glassy InGaZnO4, O atom (bonded to 2 Ga and 2 Zn at 1.84 to 2.29 Å), sample 6, generated by quenching, no defect introduced / LAK on r²SCAN geometries (remark: such values missed their lab check; a learned potential made the glass) / oxygen-17 quadrupolar coupling C_Q: -2.65 MHz